Computed values

rev-vdW-DF2 run on zinc-blende BP(110) surface (F-43m), 20.8 Å film (remark: doubtful: it includes the strain energy of another functional's geometry) finished: E_surf = 2.24 J/m^2
BLYP run on ordered PbS0.5Se0.25Te0.25(11-20) surface (R3m), 6.6 Å film (remark: doubtful: it includes the strain energy of another functional's geometry) finished: E_surf = 0.35 J/m^2
PET-OMAD-S (machine-learned potential) run on TaNbC(11-20) surface (P3m1), 7.8 Å film finished: E_surf = 3.33 J/m^2
DFT-r2SCAN run on ilmenite CdSnO3 (R-3), (11-20) surface, 5.5 Å film finished: E_surf = 1.23 J/m^2
DFT-PBE run on Ni(110) surface, 7.3 Å film (remark: doubtful: it includes the strain energy of another functional's geometry) finished: E_surf = 2.32 J/m^2 [expt.: Ni (Fm-3m): mean surface energy 1.86 J/m²]
LAK run on B3NP2 (Imm2), (100) surface, 4.5 Å film (remark: doubtful: it includes the strain energy of another functional's geometry) finished: E_surf = 1.47 J/m^2
DFT-PBE run on TaWMo(11-20) surface (P3m1), 6.8 Å film finished: E_surf = 3.00 J/m^2
MS2 run on Ga2PAs (Pmn21), (100) surface, 5.9 Å film (remark: doubtful: it includes the strain energy of another functional's geometry) finished: E_surf = 0.73 J/m^2
MACE-MPA-0+D3(BJ) (machine-learned potential) run on thortveitite-type Cd2As2O7(110) surface (C2/m), 10.9 Å film finished: E_surf = 0.55 J/m^2
optB88-vdW run on WMoC (Pna21), (010) surface, 6.1 Å film (remark: doubtful: it includes the strain energy of another functional's geometry) finished: E_surf = 3.27 J/m^2
DFT-PBE run on PtAgCu3(11-20) surface (R3m), 8.2 Å film finished: E_surf = 1.38 J/m^2
DFT-PBE run on AlN(11-20) surface, 7.8 Å film finished: E_surf = 2.23 J/m^2
DFT-PBE run on orthorhombic antiperovskite Ca3NAs(001) surface, 6.7 Å film (remark: doubtful: it includes the strain energy of another functional's geometry) finished: E_surf = 0.88 J/m^2
PET-OMat-S (machine-learned potential) run on CoCu(001) surface (Pmmn), 10.0 Å film finished: E_surf = 1.80 J/m^2
DFT (LDA) run on CrAu4(110) surface (I4/m), 13.9 Å film (remark: doubtful: it includes the strain energy of another functional's geometry) finished: E_surf = 1.56 J/m^2
WC run on L12 Ni3Fe(111) surface (Pm-3m), 8.2 Å film (remark: doubtful: it includes the strain energy of another functional's geometry) finished: E_surf = 2.35 J/m^2
EAM (force field) run on TiFe (Pm-3m), (110) surface, 12.4 Å film finished: E_surf = 1.79 J/m^2
DFT-r2SCAN run on Ba2IrO4(001) surface (I4/mmm), 13.1 Å film finished: E_surf = 0.48 J/m^2
PBEsol+D3 run on KNO3 phase IV(010) surface, 7.9 Å film finished: E_surf = 0.46 J/m^2
SevenNet-0 (machine-learned potential) run on ordered Zr0.5Ti0.5O2(100) surface (C2/m), 10.1 Å film finished: E_surf = 1.04 J/m^2
DFT-PBEsol run on hexagonal InGaO3(10-10) surface, 8.6 Å film finished: E_surf = 1.07 J/m^2
DFT-r2SCAN run on PdAuSn8 (C222), (010) surface, 11.5 Å film finished: E_surf = 0.40 J/m^2
DFT-PBE run on PbSb2O6 (P-31m), (11-20) surface, 5.4 Å film finished: E_surf = 0.77 J/m^2
DFT-PBEsol run on Co3Ga(0001) surface (P63/mmc), 6.1 Å film finished: E_surf = 1.94 J/m^2
DFT-r2SCAN run on B20 RhGe(001) surface, 9.7 Å film finished: E_surf = 1.28 J/m^2
DFT-r2SCAN run on NbW4(110) surface (I4/mmm), 6.7 Å film finished: E_surf = 3.41 J/m^2
DFT-PBEsol run on CaBe2CS(11-20) surface (P3m1), 3.4 Å film (remark: doubtful: it includes the strain energy of another functional's geometry) finished: E_surf = 0.71 J/m^2
DFT-r2SCAN run on Na2Mg2SbAs (Pmma), (110) surface, 9.0 Å film (remark: doubtful: it includes the strain energy of another functional's geometry) finished: E_surf = 0.58 J/m^2
DFT-r2SCAN run on ordered In0.5Al0.5As0.5Sb0.5(11-20) surface (R3m), 8.8 Å film (remark: doubtful: it includes the strain energy of another functional's geometry) finished: E_surf = 0.59 J/m^2
MACE-MPA-0 (machine-learned potential) run on InBiGaAlSb4(100) surface (I-4), 9.6 Å film (remark: doubtful: the cell's symmetry or starting geometry may have kept it from a lower structure) finished: E_surf = 0.36 J/m^2
DFT-PBEsol run on SnPb2SiCGe3 (Amm2), (010) surface, 20.7 Å film finished: E_surf = 0.81 J/m^2
DFT (LDA) run on WGeSi(100) surface (I4mm), 8.1 Å film (remark: doubtful: it includes the strain energy of another functional's geometry) finished: E_surf = 2.63 J/m^2